When triclinic Cu₃P₂O₈ [#2] is calculated with SCAN+rVV10 (remark: not the ground state; doubtful: it includes the strain energy of another functional's geometry), the formation enthalpy is -1.8 eV/atom. As measured, Cu3P2O8 (P-1) has a formation enthalpy of -2231.4 kJ/mol, or -1.779 eV/atom (298 K).
When tetragonal WRu₂Ni₃Al₄ [#99] (+3% strain along [110], no Poisson relaxation) is calculated with r2SCAN, the calculated band gap is 0.0 eV.